First-principles data

Ga2InN4Y (P3m1) by PET-OMat-S (machine-learned potential) => energy of formation -0.51 eV/atom
ordered HgS0.5Se0.5 (I-42d) by LDA (remark: doubtful: it includes the strain energy of another functional's geometry) => energy of formation -0.25 eV/atom
Ti3Zn (Pm-3n) by HISS => longitudinal speed of sound in a polycrystal 6.585 km/s, transverse speed of sound in a polycrystal 3.855 km/s, elastic Debye temperature 504.9 K
CdIr3 (Imm2) by r2SCAN+rVV10 => density of states within about 0.4 eV of the Fermi level 0.683 states/eV per atom
CuIn3P2Te2 (P-4m2) by r²SCAN => theoretical band gap 0.27 eV
Ag3BiS4 (I-42m) by GGA-PBEsol => energy of formation -0.05 eV/atom
CdS2Sn (C2/m) by N12 => lowest optical phonon at the zone centre (negative if imaginary) 16.65 cm⁻¹
AgPtSbZn (F-43m) by AM05 => energy of formation 0.03 eV/atom
HfN4TaTi2 (Pmmm) by GGA-PBEsol => density of states within about 0.2 eV of the Fermi level 0.396 states/eV per atom, shear modulus (Hill average) 179.2 GPa, Young's modulus (Hill average) 449.6 GPa, Poisson's ratio (Hill average) 0.255, longitudinal speed of sound in a polycrystal 7.233 km/s, transverse speed of sound in a polycrystal 4.149 km/s
ordered FrBa0.5Sr0.5F3 (Fm-3m) by r²SCAN => volume 23.9 Å³/atom
ordered Ta0.75Nb0.25CoGe (P-43m), uniaxial strain ε = +0.5% along [110] by r²SCAN (remark: without LO-TO splitting) => top optical phonon 319 cm-1
Cl5FKPdRb2 (Cm) by GGA-PBEsol => energy of formation -1.54 eV/atom
Br2GdH (P63/mmc) by rVV10 => lowest optical phonon at the zone centre (negative if imaginary) 18.73 cm⁻¹
GeMn3 (Fm-3m) by HISS => net moment 3.18 μB/atom; vs measured: GeMn3 (D0_22, I4/mmm): saturation moment per atom = 0.23 μB (298 K, composition Mn3.4Ge)
Hf3Ir6Mg2Mn (Immm) by GGA-PBEsol => energy of formation -0.68 eV/atom
GaPtSc (P-62m) by PET-MAD-S 1.6 (machine-learned potential) => volume 17.2 Å³/atom
GaScSe3TeZn (P1) by MACE-MPA-0+D3(BJ) (machine-learned potential) => volume 26.9 Å³/atom
Cd2InNaS2Se2 (Fmm2) by r²SCAN => static permittivity 8.5
NaAg3SiSe4 (P-43m) by r²SCAN (remark: doubtful) => mean electronic relative permittivity 4.763, long-wavelength refractive index (mean over directions) 2.182
AlMo2Ru (Immm) by GGA-PBEsol => theoretical band gap 0.00 eV
LiScTe2 (R3m) by GGA-PBEsol (remark: doubtful) => static permittivity 18.1
Ir3MgV2 (P4/mmm) by TM => density of states within about 0.2 eV of the Fermi level 0.930 states/eV per atom
CdZn7O8 (P3m1) by r2SCAN+D3(BJ) => energy of formation -1.56 eV/atom
Rh (P63/mmc) by r²SCAN => transverse speed of sound in a polycrystal 3.394 km/s, elastic Debye temperature 469.8 K; vs measured: Rh (Fm-3m): transverse speed of sound = 3.64 km/s, Debye temperature = 480 K (0 K)
Al3Pd2Y (P6/mmm) by LDA (VWN) => theoretical band gap 0.00 eV
Hf3SiO8 (P-43m) by GGA-PBEsol (remark: without LO-TO splitting) => top optical phonon 814 cm-1
Be4TeO7 (F-43m) by GW (G₀W₀@HSE06) => theoretical band gap 5.17 eV
CHfNV (I41md) by r²SCAN => density 10.03 g/cm³, mean distance to the nearest neighbour 2.119 Å, lattice constant a 4.391 Å, lattice constant c 8.773 Å, mean distance from the Hf site to its 6 nearest neighbours 2.206 Å
CaNa2S2 (P-3m1) by rev-vdW-DF2 => volume 22.7 Å³/atom
ordered Zr0.5Ti0.5AgSi2 (P4mm) by r2SCAN+SOC => volume 16.1 Å³/atom
AgAsMn3 (P-4m2) by GGA-PBEsol => volume 18.5 Å³/atom
AuF6NO2 (P2/m), under 1 GPa by rVV10 (remark: without LO-TO splitting) => top optical phonon 2311 cm-1